Calculated properties

AuPbBi (F4̄3m), same cell size and shape as AuSnBi
functional: MACE-MPA-0 (machine-learned potential)
softest optical mode frequency at q = 0 (negative if unstable): 72.19 cm-1